DFT results

BaCuCrAs2 in I-4m2 (spins parallel) was studied in HISS, where its calculated band gap equals 0.00 eV.